KTe3O6F in No. 148 by r2SCAN → enthalpy of formation -1.4 eV per atom
Ti3Ga2O in No. 213 by r2SCAN → magnetic moment 0.0 Bohr magnetons per atom